With DFT-r2SCAN, we obtain for the S-decorated V_O near the interface between amorphous Al2O3 and the (-201) face of β-Ga2O3 (1.1 Å into the a-Al2O3 from interface 1) (remark: one site in one model; a metastable level in HSE06; the passivant doesn't stay bonded at the defect; includes a wider rearrangement of the stack; the same calculation in HSE06 missed its lab check) a transition level above valence band of β-Ga2O3 (+4/+3) of 1.59 eV.

Calculations on V_O near the a-SiO2/β-Ga2O3(-201) interface (3.7 Å into the β-Ga2O3 layer from interface 1, site with 3 gallium neighbours) with DFT-r2SCAN (remark: one site in one model; a metastable level in HSE06; not converged with the cell's size; the same calculation in HSE06 missed its lab check) yield a transition level above valence band of β-Ga2O3 (+1/0) of 1.43 eV.